Simulation summary

| formula | space group | theory | result |
|---|---|---|---|
| VTiH<sub>4</sub> | R-3m | DFT-r2SCAN | B<sub>0</sub> 130 GPa |
| Sr2Bi2Se5 | P-3m1 | r²SCAN+rVV10 | formation enthalpy -1.3 eV per atom |